DFT results

Formula  Symmetry  Case  Method  Remark  Result
Sc2Ba3S6  I4/mmm, no. 139  -  r²SCAN + spin-orbit coupling  -  intrinsic charge-carrier density (ni, 600 K) 1.7e+14 per cm³
AgAu3Zn5  P63/mcm  197Au Mössbauer spectrum  r²SCAN  -  Mössbauer quadrupole splitting of gold 0.71 mm/s; Vzz at the Au nucleus 6.30 ×10²¹ V/m²; quadrupole asymmetry parameter for gold 0.64
ZrVPd6  P4/mmm  -  r²SCAN + spin-orbit coupling  -  V orbital moment for magnetization along the c axis 0.000 μ_B; orbital moment μL of Zr for spins parallel to the a axis 0.005 μ_B; orbital moment μL of V for spins parallel to the a axis -0.018 μ_B
SnAlCuSe4  I-4, no. 82  -  r²SCAN+rVV10 and r²SCAN  -  polaronic hole mass 0.90 m0
K2CaHgCl6  R3  -  r²SCAN+rVV10  -  Vzz at the Hg nucleus 3.14 ×10²¹ V/m²; quadrupole asymmetry parameter for mercury 0.00
BaFeCm2S5  I4cm, no. 108  -  r²SCAN  -  nearest-neighbour Fe–S distance 2.24 Å; shortest Cm–S bond length 2.75 Å; nearest-neighbour Ba–S distance 3.35 Å
orthorhombic Ru2Si3  -  Si-site Sb (Sb_Si), Wyckoff position 8d at (0.13, 0.4, 0.4)  HSE  further charges may be stable  trap level Et − Ev (0/+) 0.95 eV; trap depth Ec − Et (0/+) 0.13 eV
GaPd3Ni  C2/m, no. 12  -  r²SCAN  -  number of electrons in occupied 3d states per Ni atom 8.7; nickel 3d band centre (filled states only, Fermi level at zero) -2.14 eV; number of electrons in occupied 4d states per Pd atom 9.3; palladium 4d band centre (filled states only, Fermi level at zero) -3.09 eV; number of electrons in occupied 4s states per Ga atom 1.1; gallium 4s band centre (filled states only, Fermi level at zero) -7.40 eV